LAK on r²SCAN geometries gives a Zn atom (bonded to 4 O at 1.87 to 2.04 Å) in melt-quenched amorphous InGaZnO4 (quench rate 3 K/ps) (no defects, quench #5) (remark: such values missed their lab check; a learned potential made the glass) a C_Q (e²qQ/h) of ⁶⁷Zn of -21.7 MHz.